Simulation summary

- deprotonation of [Pd(NH3)(H2O)3]²⁺ in water to give [Pd(NH3)(OH)(H2O)2]⁺ and H⁺: r2SCAN-D4/SMD//B3LYP-D4 with no outer waters and a literature proton hydration energy (remark: the same calculation in ωB97M-V/SMD missed its lab check; the method's mean absolute error on like measurements is 4.0 log units) −log K_a at 25 °C -0.4
- deprotonation of [Cu(NH3)3(H2O)2]²⁺ in water to give [Cu(NH3)3(OH)(H2O)]⁺ and H⁺: ωB97M-V/SMD//B3LYP-D4 with 12 explicit outer waters (remark: this method missed its lab check; the method's mean absolute error on like measurements is 1.6 log units) −log K_a at 25 °C 8.3, Δ_rG° at 25 °C 47.3 kJ/mol
- deprotonation of [TiCl(OH)3(H2O)2] in water to give [TiCl(OH)4]⁻, H2O and H⁺: r2SCAN-D4/SMD//B3LYP-D4 with no outer waters and a literature proton hydration energy (remark: the same calculation in ωB97M-V/SMD missed its lab check; the method's mean absolute error on like measurements is 4.0 log units) −log K_a at 25 °C 3.7
- deprotonation of [Ni(H2O)6]²⁺ in water to give [Ni(OH)(H2O)5]⁺ and H⁺: PBE0-D3(BJ)/SMD//B3LYP-D4 with 12 explicit outer waters (remark: the same calculation in ωB97M-V/SMD missed its lab check; the method's mean absolute error on like measurements is 2.2 log units) −log K_a at 25 °C 5.6